Computed values

Task: estimate the r2SCAN result for ReScSr2O6 (space group Fm-3m, No. 225) (ε_biax = +2.25% in the (001) plane, all other strains zero) (remark: doubtful).
Answer: total magnetic moment per atom 0.2 Bohr magnetons per atom

Q: What does PBE+U give for weberite-type GaNiNa2F7?
A: The total magnetic moment per atom is 0.0 Bohr magnetons per atom.

Task: estimate the PBEsol result for PdPtCo6 (space group P4/mmm, No. 123).
Answer: total magnetic moment per atom 1.4 Bohr magnetons per atom

Task: estimate the r2SCAN result for Ir3NiO6 (space group Cmmm).
Answer: total magnetic moment per atom 0.2 Bohr magnetons per atom

Task: estimate the PBE+U result for cubic VCaO3 (at a pressure of 12 GPa) (remark: doubtful).
Answer: total magnetic moment per atom 0.2 Bohr magnetons per atom

Q: What does LDA give for η-Fe5Si3 (biaxial ε∥ = -3.6%, (0001) plane)?
A: The total magnetic moment per atom is 0.8 Bohr magnetons per atom.
Experimentally, unstrained Fe5Si3 (D8_8 (Mn5Si3 type), P63/mcm) has a saturation moment per atom of 0.606 μB (0 K).

Q: What does PBE give for CaMnBi2 (space group P4/nmm) (+1.5% shear strain between [110] and [001]) (remark: not the ground state)?
A: The total magnetic moment per atom is 0.9 Bohr magnetons per atom.

Q: What does r2SCAN give for PbFeRu2 (space group Fm-3m, No. 225)?
A: The total magnetic moment per atom is 1.1 Bohr magnetons per atom.

Task: estimate the PBE+D3(BJ) result for WReSSe3 (space group P3m1).
Answer: total magnetic moment per atom 0.1 Bohr magnetons per atom

Q: What does HSE06 give for MnTiSr2O6 (space group P4/mmm, No. 123) (biaxial ε∥ = +1.6%, (001) plane) (remark: not the ground state)?
A: The total magnetic moment per atom is 0.3 Bohr magnetons per atom.

Task: estimate the r2SCAN result for Fe2MnO4 (space group Fd-3m, No. 227).
Answer: total magnetic moment per atom 1.6 Bohr magnetons per atom
When it is measured, the saturation moment per atom is 0.657 μB (spinel, 0 K).

Task: estimate the PBEsol result for TiCrS2 (space group P-3m1).
Answer: total magnetic moment per atom 0.8 Bohr magnetons per atom

Q: What does PBE+U give for Gd6Mg23C (space group Fm-3m, No. 225)?
A: The total magnetic moment per atom is 1.5 Bohr magnetons per atom.

Task: estimate the PBEsol result for CuCo2Ru (space group Cm, No. 8) (biaxial ε∥ = +3%, (100) plane).
Answer: total magnetic moment per atom 0.9 Bohr magnetons per atom

Task: estimate the PBE result for VInS2Se2 (space group P-6m2, No. 187).
Answer: total magnetic moment per atom 0.1 Bohr magnetons per atom

Q: What does r2SCAN give for Zn2CdMn3 (space group Cmmm, No. 65)?
A: The total magnetic moment per atom is 1.9 Bohr magnetons per atom.

Task: estimate the r2SCAN result for Ca2PbV2O8 (space group R3m).
Answer: total magnetic moment per atom 0.0 Bohr magnetons per atom

Q: What does rev-vdW-DF2 give for CdCl2-type NiCl2 (space group R-3m) (+2% biaxial strain in the (0001) plane)?
A: The total magnetic moment per atom is 0.7 Bohr magnetons per atom.

Q: What does PBE give for CdMnTe2 (space group Cm) (+1.5% biaxial strain in the (001) plane, other dimensions held)?
A: The total magnetic moment per atom is 0.0 Bohr magnetons per atom.

Task: estimate the rSCAN result for NiCu (space group Pmmn).
Answer: total magnetic moment per atom 0.2 Bohr magnetons per atom

Q: What does PBEsol give for ZnCo (space group P-6m2, No. 187) (remark: doubtful)?
A: The total magnetic moment per atom is 0.6 Bohr magnetons per atom.

Task: estimate the PBE+U result for double perovskite OsNiSr2O6 (space group I4/m, No. 87).
Answer: total magnetic moment per atom 0.4 Bohr magnetons per atom

Q: What does PBEsol give for AgCo (space group P-6m2, No. 187) (-3.6% strain along the [1-100] axis, no transverse cell relaxation)?
A: The total magnetic moment per atom is 0.8 Bohr magnetons per atom.

Q: What does PBEsol give for FeCoNi2 (space group Pmma) (on the lattice of FePtNi2)?
A: The total magnetic moment per atom is 1.5 Bohr magnetons per atom.

Task: estimate the LDA result for Ga2Er (space group P6/mmm, No. 191).
Answer: total magnetic moment per atom 0.8 Bohr magnetons per atom

Q: What does PBE give for FeCdSeTe (space group R3m, No. 160) (remark: not the ground state)?
A: The total magnetic moment per atom is 1.0 Bohr magnetons per atom.

Q: What does PBE give for rocksalt EuS (uniaxial [111] strain of -1.6%)?
A: The total magnetic moment per atom is 3.5 Bohr magnetons per atom.
In experiments on unstrained EuS (Fm-3m), the saturation moment per atom is 3.45 μB (extrapolated to 0 K).

Task: estimate the PBEsol result for Fe2BiRuO6 (space group R3, No. 146) (remark: not the ground state).
Answer: total magnetic moment per atom 0.7 Bohr magnetons per atom

Task: estimate the r2SCAN+rVV10 result for VOS (space group Pmn21, No. 31).
Answer: total magnetic moment per atom 0.3 Bohr magnetons per atom

Q: What does PBE give for FeRuBi2O6 (space group R3, No. 146) (biaxial ε∥ = -2%, (0001) plane)?
A: The total magnetic moment per atom is 0.4 Bohr magnetons per atom.

Task: estimate the HSE06 result for Mn2HfSr3O9 (space group P4mm, No. 99) (biaxial ε∥ = -2.25%, (001) plane).
Answer: total magnetic moment per atom 0.0 Bohr magnetons per atom

Task: estimate the LDA result for FeRh (space group Cmmm, No. 65).
Answer: total magnetic moment per atom 1.5 Bohr magnetons per atom
Measurements on FeRh (CsCl-type, Pm-3m) find a saturation moment per atom of 1.85 μB (polycrystal, 52.0 at.% Rh; high-temperature ferromagnetic phase, extrapolated to 0 K, magnetization).